Computed values

Ta(CH3O)5 adsorbed on N-terminated ε-TaN(10-11) by rev-vdW-DF2 (remark: some starts fell apart, so it may be short-lived) => shortest bond from adsorbate Ta to surface N 2.23 Å, shortest bond from adsorbate Ta to surface Ta 2.94 Å, shortest bond from adsorbate O to surface Ta 2.04 Å, longest Ta-O bond length within the adsorbate 2.22 Å, longest C-O bond length within the adsorbate 1.44 Å
4H-SiC, complex of Mg substituting for Si and vanadium substituting for Si, 4H polytype, charge 0, spin 1/2, on the hexagonal site of Si and the quasi-cubic site of Si, about C1 symmetry, nucleus: V with 4 C at 1.82 to 1.94 Å, part of the defect, 4.98 Å from the atom with the most spin by DD-PBE0 on HSE06 geometries (remark: transition-metal guests' couplings missed their lab check) => isotropic ⁵¹V hyperfine coupling a 2.12 MHz, axial ⁵¹V hyperfine coupling b (A∥ = a + 2b) -0.67 MHz
Cl/β-Si3N4(0001) (reconstructed, no other adsorbates, Cl coverage 5.3 nm⁻²), removal of one surface atom as SiCl4(g), in-plane supercell area: 1.50 nm2 by HSE06//r2SCAN+rVV10 (remark: not checked against measurements; a rebuilt layer, which a real surface needn't reach; an upper bound) => removal energy (at the easiest site found, with any ligands taken from the surface) 7.82 eV
prereaction complex for the ligand exchange TaBr5(g) + SiH2I2(g) → TaBr4I(g) + SiH2BrI(g), spin-zero state by PW6B95-D3(BJ)//ωB97X-D3(BJ) (remark: not checked against measurements) => enthalpy at 298 K relative to the separated reactants -29.1 kJ/mol
transition state of the gas-phase silylation Ni(tmeda)Cl2 + SiH2Cl2 → Ni(SiHCl2)(tmeda)Cl + HCl, triplet path; tmeda: tetramethylethylenediamine by ωB97X-V => magnitude of the imaginary frequency 170 cm-1, Ni-H distance (additional bond between the two reactants) 1.93 Å, Ni-H Mayer bond order (additional bond between the two reactants) 0.14, total Hirshfeld charge on the first reactant's atoms 0.19 e, net spin population on the first reactant's atoms 1.87
wurtzite GaN (P63mc), Zn on Ga's site next to a vacancy of N, charge +1, spin 1/2, about Cs symmetry, nucleus: Ga with 3 N at 1.89 Å, 3.51 Å from the atom with the most spin by PBEsol on HSE06 geometries (remark: this charge is never the stable one) => quadrupole coupling eQVzz/h of ⁶⁹Ga 84.2 MHz, net spin on the atom (in its Voronoi cell) 0.132 electrons
gaseous WCl5(NHMe2), name: pentachloro(dimethylamine)tungsten by binary-encounter-Bethe (BEB) theory on G0W0 levels//ωB97X-D3(BJ) (remark: not checked against measurements) => electron-impact ionization rate coefficient (Maxwellian electrons, kT = 2 eV) 7.6e-16 m³/s, electron-impact ionization rate coefficient (Maxwellian electrons, kT = 3 eV) 6.5e-15 m³/s, electron-impact ionization rate coefficient (Maxwellian electrons, kT = 5 eV) 4.3e-14 m³/s, electron-impact ionization rate coefficient (Maxwellian electrons, kT = 10 eV) 2.2e-13 m³/s
Al at the Ir(111)/TiN(001) coincidence interface, area per solute 1.02 nm², supercell with 16:11 surface cells, rotation angle 4.3°, in-plane strains in TiN of 3.6% and 0.3% by r2SCAN meta-GGA (remark: not checked against measurements; an idealized interface, with no sites tried inside the TiN) => segregation energy from a substitutional site in bulk Ir (negative if bound) (most stable site) -0.17 eV
F on O's site in amorphous Ga-Zn oxide (Ga:Zn = 2:1), at an O site originally bonded to Ga at 1.81 Å, Ga at 1.88 Å, Zn at 1.99 Å, Fermi level at the conduction band minimum, against ½F2 and ½O2 by HSE06 hybrid DFT (remark: a learned potential made the glass; not checked against measurements; one site in one model; includes a lasting rearrangement of the glass) => formation energy (charge +1) 0.01 eV
amorphous gallium zinc oxide with an atomic Ga:Zn ratio of 1:1, Zn atom (bonded to 4 O at 1.90 to 2.21 Å), quenched sample no. 5, free of defects by LAK on r2SCAN geometries (remark: such values missed their lab check; a learned potential made the glass) => quadrupole coupling C_Q of ⁶⁷Zn -23.1 MHz
ZB GaAs, B-Sn pair (B_Ga–Sn_Ga), charge +1, Cs symmetry, local vibrational mode: the highest of 3 by r2SCAN meta-GGA => share of the mode's kinetic energy (on the defect's B) 0.94, share of the mode's kinetic energy (on an As 2.17 Å from the defect's B) 0.03, angle of the motion from a ⟨100⟩ direction (for the defect's B) 20 degrees
short-circuited TiN(111)/Hf0.5Zr0.5O2(001)/TiN(111) capacitor with a polar Pca2_1 film and N-terminated electrodes, 8 cation planes thick, ordered alloy, rock-salt TiN strained to fit the film, abrupt single-domain model, polarization counted from cubic fluorite, with 1 O removed for each outermost cation at its top interface, at the top electrode by PBEsol on r2SCAN+rVV10 geometries (remark: the same calculation in r2SCAN+rVV10 missed its lab check; an electrode reconstructed; includes any change in the interface's bonding) => change in the electron barrier on polarization switching (pointing away from the electrode minus toward it) 1.53 eV